DFT results

transition-state theory on r²SCAN+rVV10 run on lone Rh ad-atom on Cu(111) (remark: this method missed its lab check on barriers; functionals disagree on its spin; only a scale, as the barrier is under 3 kT) finished: Γ_hop per path in the easiest direction at 25 °C = 5.9e+11 s⁻¹, Γ_hop per path in the easiest direction at 100 °C = 7.6e+11 s⁻¹, Γ_hop per path in the easiest direction at 250 °C = 1e+12 s⁻¹, Γ_hop per path in the easiest direction at 400 °C = 1.2e+12 s⁻¹
transition-state theory on PBEsol run on single adsorbed Rh atom on Rh(111) with C coadsorbed at 0.25 ML (remark: not checked against measurements; the search for paths was incomplete; the added element's arrangement is assumed) finished: Γ_hop per path in the easiest direction at 25 °C = 2.4e-15 s⁻¹, Γ_hop per path in the easiest direction at 100 °C = 7.3e-10 s⁻¹, Γ_hop per path in the easiest direction at 250 °C = 0.0013 s⁻¹, Γ_hop per path in the easiest direction at 400 °C = 3.8 s⁻¹
transition-state theory on RPBE with r²SCAN+rVV10's prefactor run on a single Pt adatom on two layers of pseudomorphic Pt on Ru(0001) (remark: not checked against measurements; the added element's arrangement is assumed) finished: Γ_hop per path in the easiest direction at 25 °C = 2.7e+08 s⁻¹, Γ_hop per path in the easiest direction at 100 °C = 1.6e+09 s⁻¹, Γ_hop per path in the easiest direction at 250 °C = 1.2e+10 s⁻¹, Γ_hop per path in the easiest direction at 400 °C = 3.7e+10 s⁻¹
transition-state theory on r²SCAN+rVV10 with RPBE's prefactor run on a single Mo adatom on Co(0001) with Al in a quarter of its top layer (remark: not checked against measurements; the added element's arrangement is assumed) finished: Γ_hop per path in the easiest direction at 25 °C = 0.91 s⁻¹, Γ_hop per path in the easiest direction at 100 °C = 300 s⁻¹, Γ_hop per path in the easiest direction at 250 °C = 230000 s⁻¹, Γ_hop per path in the easiest direction at 400 °C = 9e+06 s⁻¹
transition-state theory on r²SCAN+rVV10 with PBEsol's prefactor run on single Mo adatom on Mo(110) with a 3:1 Mo:Cr mixed surface layer (remark: not checked against measurements; the added element's arrangement is assumed) finished: Γ_hop per path in the easiest direction at 25 °C = 0.025 s⁻¹, Γ_hop per path in the easiest direction at 100 °C = 16 s⁻¹, Γ_hop per path in the easiest direction at 250 °C = 24000 s⁻¹, Γ_hop per path in the easiest direction at 400 °C = 1.4e+06 s⁻¹
transition-state theory on r²SCAN+rVV10 with rev-vdW-DF2's prefactor run on single phosphorus adatom on the clean tantalum-terminated (0001) surface of θ-TaN (remark: this method missed its lab check on barriers; the slab's magnetism may be an artefact) finished: Γ_hop per path in the easiest direction at 25 °C = 86 s⁻¹, Γ_hop per path in the easiest direction at 100 °C = 13000 s⁻¹, Γ_hop per path in the easiest direction at 250 °C = 3.7e+06 s⁻¹, Γ_hop per path in the easiest direction at 400 °C = 8.8e+07 s⁻¹
transition-state theory on PBEsol with r²SCAN+rVV10's prefactor run on isolated Ru adatom on W(110) whose top layer contains Al at a fraction of 1/4 (remark: not checked against measurements; the added element's arrangement is assumed) finished: Γ_hop per path in the easiest direction at 25 °C = 2.6e-09 s⁻¹, Γ_hop per path in the easiest direction at 100 °C = 4.1e-05 s⁻¹, Γ_hop per path in the easiest direction at 250 °C = 2.5 s⁻¹, Γ_hop per path in the easiest direction at 400 °C = 1100 s⁻¹
transition-state theory on r²SCAN+rVV10 run on a single Ni adatom on TiN(111), with a full layer of NH in the places of the next N (remark: this method missed its lab check on barriers; an idealized termination; the prefactor is assumed, and may be tenfold off) finished: Γ_hop per path in the easiest direction at 25 °C = 5.5e-07 s⁻¹, Γ_hop per path in the easiest direction at 100 °C = 0.0047 s⁻¹, Γ_hop per path in the easiest direction at 250 °C = 150 s⁻¹, Γ_hop per path in the easiest direction at 400 °C = 51000 s⁻¹
transition-state theory on r²SCAN+rVV10 run on Au/Cl/Si(100)-(2×1) (single Au adatom, one Cl per dimer atom) (remark: this method missed its lab check on barriers; it lies within the top layers, so is no ordinary adatom) finished: Γ_hop per path in the easiest direction at 25 °C = 2.9e+10 s⁻¹
transition-state theory on PBEsol run on isolated Mo adatom on Ta(110) whose top layer contains Ni at a fraction of 1/4 (remark: not checked against measurements; the added element's arrangement is assumed) finished: Γ_hop per path in the easiest direction at 25 °C = 2.2e-15 s⁻¹, Γ_hop per path in the easiest direction at 100 °C = 6.8e-10 s⁻¹, Γ_hop per path in the easiest direction at 250 °C = 0.0012 s⁻¹, Γ_hop per path in the easiest direction at 400 °C = 3.5 s⁻¹
transition-state theory on HSE06//r²SCAN+rVV10 with r²SCAN+rVV10's prefactor run on a single In adatom on bare InAs(110) (remark: the same calculation in r2SCAN+rVV10 missed its lab check on barriers; only a scale, as the barrier is under 3 kT) finished: Γ_hop per path in the easiest direction at 400 °C = 7.1e+10 s⁻¹